## hexagonal BaMnCO$_3$F$_2$ (P6$_3$/m)
r²SCAN+rVV10 results
calculated density: 4.79 g/cm3
E$_{compound}$ − E$_{competing}$ phases: -4 meV atom⁻¹
E$_{coh}$ per atom: 5.67 eV per atom

## hexagonal BeCo$_3$ScB (P6/mmm)
GGA-PBE results
calculated density: 6.14 g/cm3
E$_{compound}$ − E$_{competing}$ phases: 16 meV atom⁻¹
E$_{coh}$ per atom: 5.29 eV per atom
density of states at the Fermi energy: 0.84 per eV per atom